Calculated properties

With PBEsol, we obtain for Nb3TaTi4 (P4/mmm) an enthalpy of formation of 0.08 eV per atom. With revTPSS, we obtain for PbSnSe2 (P4/mmm) a mean atomic volume of 28.2 A^3/atom. Calculations on Ga2Se3S2 (Cm) with PBEsol+D3 (remark: doubtful) yield a harmonic average of the effective mass of holes over crystal directions of 1.041 m_e. With r²SCAN+SOC, we obtain for Zr2CoNiSi2 (C2/m) ([100] axis strained uniaxially by -0.75%) a calculated energy band gap of 0.00 eV.